First-principles data

## Zn2AuInSn2Te8 [P-4]
r²SCAN+rVV10 results
ΔH_f: -0.3 eV per atom